Calculated properties

At the LDA level, AgSb2Au (Cmmm) (at 1.5 GPa) shows a first-shell Au bond distance (max.) of 3.187 Å and a volumetric change of -1.738 %.
According to PET-MAD-S 1.6 (machine-learned potential), cubic LiMgAgSn (#216) has an atomic volume of 18.6 Å³ per atom.
According to PBE+D3(BJ), gamma-HAlO₂ (#36) has a relative energy E_rel (reference: Pnma structure) of 9.01 meV per atom.
At the RPBE level, GeSi2N4 (Pm) shows a harmonic average of the effective mass of holes over crystal directions of 1.240 m₀.
At the PBEsol level, tetragonal Cu₃In₃N₂Bi₂ (#99) shows a N(E) within ~0.2 eV of EF of 0.442 states/eV per atom.
According to LDA, ZnCdO2 (P4/mmm) (+3.6% biaxial strain in the (100) plane) has an atomic volume of 11.6 Å³ per atom.
According to GFN1-xTB (tight binding), In2AlGaN4 (Pm) has an atomic volume of 14.8 Å³ per atom.
At the PBE level, monoclinic Ba₄FeNiO₈ (#7) shows a formation enthalpy of -2.02 eV atom⁻¹.